{"formula": "pseudomorphic Zr on a MoS2 monolayer", "xc": "r2SCAN+rVV10", "remark": "this method missed its lab check on wetting", "energy per atom to add monolayer 1 from the unstrained bulk metal (negative if it wets) [eV]": 0.70, "energy per atom to add monolayer 2 from the unstrained bulk metal [eV]": -0.13, "energy per atom to add monolayer 3 from the unstrained bulk metal [eV]": 0.08, "change in surface energy from the first monolayer, against the bulk metal [J/m²]": 1.29, "binding energy per atom of the first monolayer against free atoms (positive if bound) [eV]": 5.25}
{"formula": "amorphous In-Ga-Zn oxide (In:Ga:Zn = 1:3:6)", "case": "O atom (bonded to 1 Ga and 2 Zn; 3.50 Å from the defect) at interstitial H (charge -1; as a hydroxyl; nearest metals Zn at 2.4 Å, Zn at 2.5 Å, Ga at 2.8 Å, Ga at 2.9 Å and Zn at 2.9 Å)", "xc": "r2SCAN", "remark": "such values missed their lab check; a learned potential made the glass; it may ionize in a larger cell; metals trap two of the electrons, and in HSE06 such forms are almost never as stable as charge +1", "quadrupole coupling C_Q of ¹⁷O [MHz]": 4.96, "field-gradient asymmetry η": 0.41}